When a Pd-for-Pt substitution (site 2 of 3) in Cu4Pt5Mo (space group P4/mmm, no. 123) (10% Pd) is calculated with DFT-r2SCAN, the density of states within about 0.4 eV of the Fermi level is 0.818 states/eV per atom. When a Sb-for-Ge substitution in Ir5Mg2B2Ge (space group P4/mbm, no. 127) (1 in 4) is calculated with r2SCAN+SOC, the density of states within about 0.4 eV of the Fermi level is 0.168 states/eV per atom. When a neutral vacant O site (site 2 of 3) in IrVO5 (space group C2/c, no. 15) (28-atom cell) is calculated with vdW-DF, the density of states within about 0.4 eV of the Fermi level is 0.446 states/eV per atom. We ran vdW-DF2 on CdTlAg8Sc10 (space group I4/mmm, no. 139) and found that its density of states within about 0.4 eV of the Fermi level is 1.187 states/eV per atom and its energy of mixing from Sc5Ag4Cd and Sc5Ag4Tl in the P4/mmm structure is -1.974 meV/atom. We ran DFT-HSE06 on Ca5Ga3 (space group Fmmm) (remark: doubtful: the average over energy may be far from the value at the Fermi level itself, and can even change the other way) and found that its density of states within about 0.4 eV of the Fermi level is 0.552 states/eV per atom. When a neutral Ni-on-Ge antisite in Mn2Ni5Ge (space group Pbam) (32-atom cell) is calculated with DFT-PBEsol, the density of states within about 0.4 eV of the Fermi level is 0.715 states/eV per atom, the spin polarisation near the Fermi level is 15.55 %, the net spin moment of the cell is 36.59 μB and the largest spin moment on one atom is 3.302 μB. When the (11-20) surface of HfPo (space group P63/mmc) (5.6 Å film) is calculated with DFT-HSE06, the density of states within about 0.4 eV of the Fermi level is 0.496 states/eV per atom. We ran r2SCAN+SOC on Zn (space group R-3m, no. 166) and found that its density of states within about 0.4 eV of the Fermi level is 0.243 states/eV per atom. We ran BEEF-vdW on a neutral vacant Nb site (8-fold site) in Ru5Nb3B2 (space group P4/mbm, no. 127) (40-atom cell) and found that its density of states within about 0.4 eV of the Fermi level is 0.469 states/eV per atom. We ran DFT-PBEsol on a Se-for-Te substitution in Sc3As2Te (space group P6_3/mmc, no. 194) (1 in 8) and found that its density of states within about 0.4 eV of the Fermi level is 0.289 states/eV per atom. We ran DFT-HSE06 on hcp In and found that its density of states within about 0.4 eV of the Fermi level is 0.411 states/eV per atom. When a neutral Ge vacancy in Ni5GeAs (space group P4/mmm) (28-atom cell) is calculated with DFT-r2SCAN (remark: doubtful: the average over energy may be far from the value at the Fermi level itself, and can even change the other way), the density of states within about 0.4 eV of the Fermi level is 0.537 states/eV per atom.